r²SCAN run on amorphous ternary oxide containing gallium and zinc in a mole ratio of 1 to 5, Zn atom (bonded to 4 O at 1.93 to 2.06 Å), defect-free, quenched sample 5 (remark: such values missed their lab check; a learned potential made the glass) finished: quadrupole coupling C_Q of ⁶⁷Zn = 13.7 MHz, field-gradient asymmetry η = 0.48
r²SCAN+rVV10 run on T-phase (P42/nmc) Hf0.5Zr0.5O2 (101) film with 5 layers of metal ions and vacuum on both sides, indexed on a 3.6 × 3.6 × 5.2 Å cell, Hf and Zr in alternate planes, with 3 NH3 taken up on each face per 45 Å² cell (remark: not checked against measurements; it may have no barrier to the lower form; sensitive to the arrangement of H; only metastable) finished: change from the bulk in the spacing between cation layers 2 and 3 (counted from the face with the higher vacuum level) = 0.6 %, change from the bulk in the spacing between cation layers 3 and 4 (counted from the face with the higher vacuum level) = 0.3 %, change from the bulk in the spacing between cation layers 4 and 5 (counted from the face with the higher vacuum level) = 0.3 %